Calculated properties

heavily manganese-doped silicon (Fd-3m, 3.12% of sites substituted, 1.5×10²¹ cm⁻³), periodic dopants in charge state q = 0, undoped lattice parameters from r2SCAN, w/o SOC by LAK on r²SCAN geometries (remark: not checked against measurements; its carriers are neither clearly free nor bound) -> conduction-band shift ΔEc relative to the undoped crystal, aligned at the host cores 0.093 eV, unfolded spectral weight of the conduction band minimum 76 %, manganese character of the conduction band edge 20 %, conduction band edge spin splitting (minority minus majority) -0.244 eV
amorphous InZnO_x (In/Zn = 1/2), O atom (bonded to 1 In and 3 Zn; 2.98 Å from the defect) at an O vacancy with one H 3.9 Å away (charge -1; as H on metal; the missing O was bonded to 1 In and 3 Zn; the metals nearest to the vacant site are In at 1.7 Å, Zn at 1.8 Å, In at 2.4 Å, In at 2.5 Å and Zn at 3.2 Å) by r2SCAN (remark: not checked against measurements; a learned potential made the glass; it may ionize in a larger cell; metals trap two of the electrons, and in HSE06 such forms are almost never as stable as charge +1; includes a lasting rearrangement of the glass; without the cell's charged background, about 0.2 eV higher per unit of positive charge; with the core hole its sign may differ) -> ΔEB(O 1s, initial state) with respect to the pristine-film O average 0.29 eV, initial-state ΔBE(O 1s) vs. the same atom without the defect 0.08 eV
V_O in a-In-Al-Zn-O (In:Al:Zn = 3:1:2), site-averaged value by HSE06 (relaxed in HSE06) (remark: a learned potential made the glass; not checked against measurements; the RPA puts such levels lower in energy; some of its traps are shallow in r2SCAN, and may ionise in a larger cell) -> (2+/0) thermodynamic transition level below the conduction band edge -0.23 eV, energy separation EC − ET for the +2/0 transition, each charge state having made any downhill hop -0.41 eV, +2/0 charge transition level below the conduction-band edge, without any site change between charge states -0.03 eV
monoclinic ZrO2 in P21/c, Hf on Zr's site next to interstitial F, charge -1 by r2SCAN (remark: such values missed their lab check, which had only other elements) -> initial-state shift in Zr 3d core-electron binding energy (ΔCEBE) from its perfect-crystal value, for a single atom 2.4 Å from the defect center 0.18 eV, initial-state shift in Zr 3d core-electron binding energy (ΔCEBE) from its perfect-crystal value, for a single atom 2.6 Å from the defect center -0.09 eV, initial-state shift in Zr 3d core-electron binding energy (ΔCEBE) from its perfect-crystal value, for a single atom 4.0 Å from the defect center 0.00 eV, initial-state shift in Zr 3d core-electron binding energy (ΔCEBE) from its perfect-crystal value, for a single atom 4.5 Å from the defect center -0.26 eV
Si–N bond cleavage in Si(OH)3-NHSiH3 (silicon nitride cluster model) via acid hydrolysis with aqueous H3O⁺, extra explicit waters: 4, etchant: 1 M, mechanism: associative by PBE0-D3(BJ)/SMD//B3LYP-D4 (remark: this method missed its lab check; ωB97M-V's Si-N barriers are far below those from measured etch rates) -> Gibbs free energy barrier at 25 °C (largest rise from the reactants or any preceding minimum) 35.5 kJ/mol, log10 of the per-bond transition state theory rate in s⁻¹ at 25 °C in 1 M etchant 6.6
aqueous-phase scission of the gallium–oxygen bond in Ga(OH)F(H2O)-OGa(OH)2(H2O) (a molecular model for Ga2O3) by HCl, 3 more waters included explicitly, 1 mol dm⁻³ etchant with its components already associated, metal first takes up the new ligand by ωB97M-V/SMD//B3LYP-D4 (remark: this method missed its lab check; the metal has fewer neighbors than in many solids, so may react far more easily than its film; the metal may hold too few waters; ωB97M-V's barriers on metals are below measured ones; forms with a further bridge, which can be much lower, were left out) -> electronic part (gas phase) of the Gibbs activation barrier at 25 °C 36.4 kJ/mol, continuum solvation correction ΔΔG_solv to the free-energy barrier at 25 °C -6.3 kJ/mol, vibrational zero-point term in the activation Gibbs energy at T = 25 °C 5.2 kJ/mol
O/Ru(0001) at θ = 1/4 ML, hcp hollow sites, (2×2), band of the Ru-C stretch of CH3 bonded to Ru (one mode per cell) at the reacting site after the step InMe3 → InMe2* + Me*, A_cell = 1.0 nm² by rev-vdW-DF2 (remark: not checked against measurements; the product may have lower forms) -> IR band intensity per simulation cell (electric field along the surface normal) 2.6 km/mol
amorphous phase of In-Ga-Zn-O with 3:2:1 cation stoichiometry, In atom (bonded to 6 O; 2.09 Å from the defect) at an O vacancy (charge +2; the missing O was bonded to 1 In and 2 Ga; nearest metals Ga at 1.9 Å, Ga at 2.1 Å, In at 2.1 Å, In at 3.3 Å and Ga at 3.5 Å) by r2SCAN (remark: such values missed their lab check, which had only other elements; a learned potential made the glass; includes a lasting rearrangement of the glass) -> C_Q(¹¹⁵In) 208 MHz, EFG tensor asymmetry 0.50